DFT results

* cluster of 3 Mo atoms on a MoSe2 monolayer, adsorption only, no surface reaction: r²SCAN+rVV10 (remark: this method missed its lab check; rests on an intact structure that is metastable against reacting with the surface; the flat form isn't level) energy of the heaped or upright form less the flat-lying form 0.09 eV
* Cl substituting for Si at the Σ5 (310)[001] symmetric tilt grain boundary in fluorite CoSi2, one solute atom per 0.89 nm²: RPBE (remark: not checked against measurements; a lower, rearranged form isn't counted; the host has moments that may be an artifact; the fracture surfaces are metastable) Rice-Wang change in cleavage work per impurity atom (negative when embrittling), impurity at its minimum-energy site on either cleaved surface -2.59 eV
* molybdenum (Im-3m), freestanding 0.86-nm-diameter nanowire oriented along the [111] direction, 10 atoms per period: DFT (r2SCAN) (remark: magnetic here, unlike the bulk, perhaps spuriously) average change in bond distances from the unrelaxed bulk cut to the optimized geometry -2.9 %, max. NW cross-sectional width (nucleus to nucleus) 7.3 Å
* wurtzite gallium nitride (P63mc), H_N defect, 1×10²⁰ cm⁻³ neutral defects, hydrogen relaxed off-site into a vacancy–interstitial-like configuration, averaged over crystal directions: PBEsol (partly with r²SCAN force constants) + T-matrix and Boltzmann transport (remark: the same calculation in r2SCAN missed its lab check; from a small supercell, whose images affect the defect strongly) reduction in lattice thermal conductivity at 300 K 65 %, additional thermal resistivity at 300 K 8.2 m K/kW
* gaseous BiMe⁻, doublet, anion of: methylbismuth: ωB97X-D3(BJ) energy of zero-point vibrations 0.920 eV, lowest vibrational frequency in the harmonic approximation 421 cm^-1, highest ν_harm 3122 cm^-1
* gas-phase dissociation ZnH(OEt) → ZnH + OEt: r²SCAN-D4//ωB97X-D3(BJ) (remark: not checked against measurements; a structure keeps a stray imaginary mode) bond cleavage energy at 0 K 3.51 eV
* Si(100) 2×1 with both atoms of every dimer bearing one F, etch step (*Ge)2SiF2 + HF(g) → (*Ge)SiF3 + *GeH (HF breaking the Si-Ge back bond; once the site has reacted with 1 F2; Ge in place of two of the site's Si neighbours), lateral cell area of 1.18 nm²: transition-state theory on ωB97M-V//r²SCAN+rVV10 (remark: r2SCAN+rVV10 missed its lab check on barriers) log10 of the rate in s⁻¹ at which a free site reacts over the barrier with the gas at 1 Torr, 25 °C -16.7, log10 of the rate in s⁻¹ at which a free site reacts over the barrier with the gas at 1 Torr, 250 °C -8.4, log10 of the rate in s⁻¹ at which a free site reacts over the barrier with the gas at 1 Torr, 600 °C -3.9, log10 k (k in s⁻¹) at 25 °C, starting from the adsorbed state -12.3, log10 k (k in s⁻¹) at 250 °C, starting from the adsorbed state -1.8, log10 k (k in s⁻¹) at 600 °C, starting from the adsorbed state 3.7
* melt-quenched TaN thin film on CsCl-type RuAl(110), layer coverage 44 nm⁻², mean over 2 configurations, surface supercell area 101 Å²: DFT (r2SCAN) (remark: a learned potential made the layer) average Al-Ta bonding distance, added atoms to substrate atoms 2.88 Å, average Ru-Ta bonding distance, added atoms to substrate atoms 2.81 Å
* free pair of neutral nitrogen and osmium atoms, lowest state found, a positive value means Os is the positive end of the dipole: scalar-relativistic r²SCAN μ(R = 1.1 Å) -0.45 D, μ(R = 1.2 Å) 0.39 D, μ(R = 1.3 Å) 0.09 D, μ(R = 1.4 Å) 0.75 D, μ(R = 1.5 Å) 1.29 D
* a shorted capacitor of polar (Pca21) Hf0.5Zr0.5O2 (001) between Cu(001) electrodes, 8 cation planes thick, ordered alloy, fcc Cu strained to fit the film, abrupt single-domain model, polarization counted from cubic fluorite, planes counted from the interface that the polarization points away from: r²SCAN+rVV10 (remark: not checked against measurements) out-of-plane polar cation–anion displacement in cation layer 2 0.30 Å, out-of-plane polar cation–anion displacement in cation layer 3 0.31 Å, out-of-plane polar cation–anion displacement in cation layer 4 0.31 Å, out-of-plane polar cation–anion displacement in cation layer 5 0.31 Å, out-of-plane polar cation–anion displacement in cation layer 6 0.32 Å, out-of-plane polar cation–anion displacement in cation layer 7 0.33 Å
* a bilayer of GaSe-type In2SSe (Se-In-In-S from the bottom) on InSe sliding from AbbA BccB to AbbA CaaC stacking, sites lettered from the bottom, anions in capitals, strained to a common lattice: r²SCAN+rVV10 (remark: not checked against measurements) interlayer binding energy (in AbbA CaaC stacking) 14.84 meV/Å², sliding barrier (out of AbbA CaaC stacking) 17.79 meV per unit cell, sliding barrier per area (out of AbbA CaaC stacking) 1.306 meV/Å², sliding barrier (out of AbbA BccB stacking) 17.53 meV per unit cell, peak interlayer shear stress (out of AbbA CaaC stacking) 287 MPa
* [Co(C2H7NO)(H2O)4]²⁺ in aqueous solution, octahedral, quartet, ligand bound by 1 alcohol OH and 1 amine N, protonated at coordinated alcohol O; ligand, in any protonation state: ethanolamine: B3LYP-D4/C-PCM with no outer waters largest harmonic vibrational wave number ν̃ 3830 cm^-1
* SiO2 on (001) silicon, Si dangling bond (backed by three Si, a model of the Pb1 centre) with added Cl (charge 0; at the interface; nearest its centre are Cl at 1.0 Å, Si at 1.0 Å and Si at 2.7 Å) in a stack: PBEsol on HSE06 geometries (remark: atoms' shifts narrowly missed their lab check; one small model of the interface) change in O 1s binding energy on introducing the defect (initial-state model, single atom, higher in value of 2 kinds of site 3.5 Å from the defect centre) 0.05 eV, initial-state Si 2p BE with the defect minus that without it, for one atom 3.6 Å from the defect center -0.02 eV, initial-state ΔBE(O 1s) due to the defect (avg. of 2 atoms, 3.8 Å from defect center) -0.10 eV, initial-state contribution to the defect-induced O 1s binding-energy shift ΔE_B, averaged over 2 atoms 4.0 Å from the defect center (algebraically lower of 2 distinct shifts at that distance) 0.01 eV, change in O 1s binding energy on introducing the defect (initial-state model, single atom, higher in value of 2 kinds of site 4.0 Å from the defect centre) 0.05 eV, initial-state Si 2p BE with the defect minus that without it, for one atom 4.2 Å from the defect center -0.05 eV
* CH3CH(CH3)NCHCNC(CH2)CH2 on Ni(111): RPBE//rev-vdW-DF2 (remark: the same calculation in rev-vdW-DF2 missed its lab check) energy of formation from CH4(g), NH3(g) and H2(g) 11.24 eV
* amorphous ternary oxide containing gallium and zinc in a mole ratio of 5 to 1, Ga atom (neighbours O at 1.82, 1.84 and 1.91 Å; H at 1.62 Å; nearest metal Zn at 3.03 Å; 1.62 Å from the defect) at an O vacancy holding one H (charge 0; as H on metal; the missing O was bonded to 3 Ga; nearest metals Ga at 1.7 Å, Ga at 2.2 Å, Ga at 2.3 Å, Zn at 3.2 Å and Ga at 3.5 Å): LAK on r²SCAN geometries (remark: not checked against measurements; a learned potential made the glass; the isotropic part lacks core polarization; this form is never the stable one in HSE06) ⁶⁹Ga isotropic hyperfine coupling constant 802 MHz, ⁶⁹Ga hyperfine tensor principal component with the smallest absolute value 772 MHz, intermediate-magnitude principal component of the gallium-69 hyperfine interaction 773 MHz, ⁶⁹Ga hyperfine principal value (largest in magnitude) 861 MHz
* free-standing cubic (P-43m) HfO2(111) slab with 5 cation layers, at -3% biaxial strain, bare, held to its symmetry: r²SCAN+rVV10 (remark: not checked against measurements; keeps its phase only while its symmetry is held) mean cation Bader charge Q_B in cation layer 1 from the positively polarised surface 2.67 e, mean cation Bader charge Q_B in cation layer 2 from the positively polarised surface 2.68 e, mean cation Bader charge Q_B in cation layer 3 from the positively polarised surface 2.68 e, mean cation Bader charge Q_B in cation layer 4 from the positively polarised surface 2.68 e, mean cation Bader charge Q_B in cation layer 5 from the positively polarised surface 2.67 e
* gas-phase dissociative ionization e⁻ + Cu(NMe2)2 → Cu(NMe2)⁺ + NMe2 + 2 e⁻: PBE0-D3(BJ)//ωB97X-D3(BJ) (remark: not checked against measurements; a structure keeps a stray imaginary mode) thermochemical reaction threshold ΔE(0 K) 9.31 eV
* an O vacancy near the interface of nitrided SiO2 on the polar faces of 4H-SiC, 2.3 Å into the amorphous SiO2 from interface 2, the C face, (000-1), of 4H-SiC against nitrided SiO2, at a site bonded to 2 Si: HISS (remark: one site in one model; not converged with the cell's size; the same calculation in HSE06 missed its lab check) U_eff (q = +1) -0.63 eV
* Cl-substituted ZrSi2(021) (Si-terminated, one Si → Cl, site depth 5.3 Å), axes c < a < b: rev-vdW-DF2 (remark: this method missed its lab check on pure metals) energy to replace one silicon atom with chlorine, referred to gaseous HCl less half a molecule of H2 and to solid silicon 1.65 eV
* aqueous cleavage of the Si-O bond of SiF2-O in the ring SiF2O(SiH2O) (a cluster model of strained SiO2) by F⁻, plus 3 explicit H2O, etchant conc. 1 M, proceeding associatively: ωB97M-V/SMD//B3LYP-D4 (remark: this method missed its lab check) electronic energy change on forming the reactant complex from the isolated reactants -22.2 kJ mol⁻¹, ΔE_el(separated reactants → intermediate adduct) -140.4 kJ mol⁻¹, ΔE_elec of the Si–O bond-breaking transition state TS2 vs. separated reactants -121.0 kJ mol⁻¹, ΔE_elec of the product complex vs. separated reactants -211.2 kJ mol⁻¹
* Be-doped polar orthorhombic ZrO2 (Pca2₁) with Be on 6.25% of cation sites and charge-compensating vacancies on 3.12% of O sites, cell and ions relaxed to zero stress, single Zr30Be2O62 SQS cell, single-domain state, 1 along the long axis, 3 along P measured from the fluorite phase: DFT (LDA) (remark: not checked against measurements) e33 -1.06 C/m2, e31 -0.71 C/m2, e32 -1.18 C/m2, e15 -0.08 C/m2, e24 0.63 C/m2
* m-Hf0.5Zr0.5O2 (011) slab in vacuum (P21/c, 16 cation layers), alternately stacked hafnium and zirconium planes, uncoated: r²SCAN on r²SCAN+rVV10 geometries (remark: not checked against measurements) surface energy σ (mean of both faces) 1.66 J/m², ΔE_tot w.r.t. the bulk P21/c phase 244.0 meV per cation, abs. face-to-face vacuum-level offset 0.04 eV
* adlayer of NbCp on Si-terminated NbSi2(10-12), simulation cell of 2.05 nm² in the surface plane: optB88-vdW//rev-vdW-DF2 (remark: not checked against measurements; the surface itself rearranges) ΔE_f per adsorbate at 2.0 nm^-2 vs. Nb(s), CH4(g), H2(g), mean 3.48 eV, ΔE_f per adsorbate at 2.4 nm^-2 vs. Nb(s), CH4(g), H2(g), mean 3.55 eV, ΔE_f per adsorbate at 2.9 nm^-2 vs. Nb(s), CH4(g), H2(g), mean 3.70 eV, ΔE_f per adsorbate at 3.4 nm^-2 vs. Nb(s), CH4(g), H2(g), mean 3.89 eV, ΔE_f per adsorbate at 4.9 nm^-2 vs. Nb(s), CH4(g), H2(g), mean 4.80 eV
* cyclo[CH2CH2CH2CH2CH2CH2](ads) → cyclo[CH2CH2CH2CH2CH2CH](ads) + H(ads) over Al-terminated RuAl (100): r²SCAN+rVV10//rev-vdW-DF2 (remark: not checked against measurements) energy of reaction with all species adsorbed separately 0.31 eV
* gas-phase dissociative ionization e⁻ + ZrH(NHMe)3 → ZrH(NHMe)2⁺ + NHMe + 2 e⁻: r²SCAN-D4//ωB97X-D3(BJ) (remark: not checked against measurements) thermochemical reaction threshold ΔE(0 K) 9.76 eV
* gas-phase formation of SiCl3I and AlHI2 from SiHCl3 and AlI3 via ligand exchange: transition-state theory with Eckart tunneling on PW6B95-D3(BJ)//ωB97X-D3(BJ) (remark: not checked against measurements) log10 of the high-pressure-limit rate constant (cm³ molecule⁻¹ s⁻¹) at 100 °C -26.5, log10 of the high-pressure-limit rate constant (cm³ molecule⁻¹ s⁻¹) at 200 °C -24.2, log10 of the high-pressure-limit rate constant (cm³ molecule⁻¹ s⁻¹) at 300 °C -22.7, log10 of the high-pressure-limit rate constant (cm³ molecule⁻¹ s⁻¹) at 400 °C -21.6
* bare Ru(0001), reaction RuO4 → RuO3* + O* at a full inhibitor layer of butanethiol (bound by BuSH → C4H9S* + ½ H2; 5.7 per nm²), 1.57 nm² cell, gas at 10 Pa: transition-state theory on optB88-vdW//r²SCAN+rVV10 (remark: not checked against measurements; each molecule is taken to wait as the bound ion; from a constrained structure, not a true saddle; the adsorbed precursor is ionized, so this holds only at about one per cell; the inhibitors move aside, over an unknown barrier; the rate leaves out the wait in a deeper state, so may be far too fast; the top may be a constrained point on the way into the layer; with estimated vibrations) decadic logarithm of the rate coefficient in s⁻¹ for reaction out of the adsorbed state at 250 °C -1.3
* gas-phase reaction TeH(iPr) → TeH2 + propene: CCSD(T)//PBE0-D3(BJ) (remark: not checked against measurements) reaction enthalpy at 298 K 86.8 kJ mol⁻¹
* KTaO3 (perovskite), (001) thin film at a biaxial misfit strain of +3%, Amm2 symmetry, a ≤ b in pseudocubic notation: PBEsol on r²SCAN+rVV10 geometries (remark: this method missed its lab check) electronic dielectric constant along a 4.77, electronic dielectric constant ε_∞ along b 4.76, high-frequency dielectric constant along c 5.11
* the reaction Ti(CH3CH(CH2)CH3)F3* + H* → TiF3* + CH3CH(CH3)CH3* on Al-terminated γ-TiAl(110): harmonic transition-state theory on RPBE//rev-vdW-DF2 (remark: may include the slab's own magnetism; a much lower path may exist) log10 of the reverse rate coefficient in s⁻¹ per surface site at 300 °C, for unit coverages of the reacting species 3.1
* the reaction CH2C(CH)N* → CH2C(C)N* + H* on Si-terminated hexagonal MoSi2(10-11): harmonic transition-state theory on optB88-vdW//rev-vdW-DF2 (remark: the same calculation in rev-vdW-DF2 missed its lab check on barriers; the surface itself rearranges; the barrier may be far too high, as the path may not begin at the reactant's lowest pose) base-10 logarithm of the forward reaction rate constant in s⁻¹ at 200 °C 4.1, base-10 logarithm of the forward reaction rate constant in s⁻¹ at 300 °C 5.7, base-10 logarithm of the forward reaction rate constant in s⁻¹ at 400 °C 6.8, log10 of the reverse rate coefficient in s⁻¹ per surface site at 300 °C, for unit coverages of the reacting species 7.1
* dissociative electron attachment to gas-phase GeCl2(OH2) yielding Cl⁻ and GeCl(OH2): PBE0-D3(BJ)//ωB97X-D3(BJ) (remark: not checked against measurements) thermochemical reaction threshold ΔE(0 K) 0.65 eV